| Compound | System | Theory | Remark | Strain energy with respect to the stress-free structure [meV per formula unit] | ½(σ11 + σ22) in the film plane (positive when tensile) [GPa] |
|---|---|---|---|---|---|
| rutile TiO2 | monoclinic Cc film, (111) orientation, biaxial strain of +3% | DFT-PBEsol | not checked against measurements | 54.3 | 8.3 |